Simulation summary

amorphous indium-zinc oxide (2:1 In:Zn), Zn atom (bonded to 4 O; 2.98 Å from the defect) at interstitial H (charge +1; as a hydroxyl; nearest metals In at 2.6 Å, In at 2.6 Å, Zn at 2.7 Å, Zn at 2.8 Å and Zn at 3.0 Å); LAK on r2SCAN geometries (remark: such values missed their lab check; a learned potential made the glass; includes a lasting rearrangement of the glass); nuclear quadrupole coupling constant C_Q of ⁶⁷Zn: 23.6 MHz
a-InGaZnO (In:Ga:Zn = 1:3:6), Zn atom (bonded to 4 O; 3.82 Å from the defect) at an O vacancy holding one H (charge -1; as H on metal; the missing O was bonded to 1 Ga and 3 Zn; nearest metals Zn at 1.4 Å, Zn at 1.4 Å, Zn at 1.6 Å, Zn at 3.4 Å and Zn at 3.4 Å); HSE06 on r2SCAN geometries (remark: such values missed their lab check; a learned potential made the glass; metals trap two of the electrons, and in HSE06 such forms are almost never as stable as charge +1); nuclear quadrupole coupling constant C_Q of ⁶⁷Zn: -16.5 MHz
amorphous In-Ga-Zn oxide (In:Ga:Zn = 1:1:4), Zn atom (bonded to 4 O; 2.58 Å from the defect) at interstitial H (charge -1; as a hydroxyl; nearest metals Ga at 2.4 Å, Zn at 2.5 Å, Zn at 2.6 Å, Ga at 2.8 Å and Ga at 3.0 Å); LAK on r2SCAN geometries (remark: such values missed their lab check; a learned potential made the glass; it may ionize in a larger cell; metals trap two of the electrons, and in HSE06 such forms are almost never as stable as charge +1); nuclear quadrupole coupling constant C_Q of ⁶⁷Zn: 14.1 MHz
a-InGaZnO (In:Ga:Zn = 2:2:1), Zn atom (bonded to 4 O and 1 H; to 4 O without the defect; 1.68 Å from the defect) at interstitial H (charge -1; as H on metal; nearest metals Ga at 1.7 Å, Zn at 1.7 Å, In at 3.0 Å, Ga at 3.0 Å and In at 3.2 Å); LAK on r2SCAN geometries (remark: such values missed their lab check; a learned potential made the glass; usually not the lowest form at this charge; includes a lasting rearrangement of the glass; the sign means little, as η is near 1); nuclear quadrupole coupling constant C_Q of ⁶⁷Zn: -16.3 MHz
amorphous In-Zn oxide (In:Zn = 1:1), Zn atom (bonded to 5 O; 2.94 Å from the defect) at interstitial H (charge +1; as a hydroxyl; nearest metals Zn at 2.2 Å, Zn at 2.3 Å, In at 2.4 Å, Zn at 2.8 Å and In at 2.9 Å); LAK on r2SCAN geometries (remark: such values missed their lab check; a learned potential made the glass); nuclear quadrupole coupling constant C_Q of ⁶⁷Zn: -13.3 MHz
low-density amorphous InGaZnO4 (5.53 g/cm³), Zn atom (bonded to 4 O; 2.99 Å from the defect) at an O vacancy (charge 0; the missing O was bonded to 1 In and 2 Ga; nearest metals Ga at 1.6 Å, In at 1.7 Å, Ga at 2.5 Å, Zn at 3.0 Å and Ga at 3.5 Å); HSE06 on r2SCAN geometries (remark: such values missed their lab check; a learned potential made the glass); nuclear quadrupole coupling constant C_Q of ⁶⁷Zn: 15.7 MHz
a-InGaZnO (In:Ga:Zn = 2:1:2), Zn atom (bonded to 4 O; 3.55 Å from the defect) at an O vacancy (charge +2; the missing O was bonded to 2 In and 2 Zn; nearest metals Zn at 1.8 Å, In at 2.3 Å, Zn at 2.9 Å, In at 2.9 Å and Zn at 3.2 Å); LAK on r2SCAN geometries (remark: such values missed their lab check; a learned potential made the glass; the sign means little, as η is near 1); nuclear quadrupole coupling constant C_Q of ⁶⁷Zn: -15.3 MHz
amorphous gallium-zinc oxide (1:5 Ga:Zn), Zn atom (bonded to 3 O; 3.66 Å from the defect) at an O vacancy holding one H (charge +1; as H on metal; the missing O was bonded to 4 Zn; nearest metals Zn at 1.8 Å, Zn at 1.9 Å, Zn at 1.9 Å, Zn at 2.7 Å and Ga at 3.8 Å); LAK on r2SCAN geometries (remark: such values missed their lab check; a learned potential made the glass); nuclear quadrupole coupling constant C_Q of ⁶⁷Zn: 59.9 MHz